Calculated properties

GFN1-xTB (tight binding) predicts that aluminium phosphide (space group P63/mmc, #194) (remark: doubtful: it relaxed to a cell whose proportions differ from the given one's by over 8%) has a lowest optical phonon frequency at Γ (imaginary shown as negative) of -105.1 cm-1.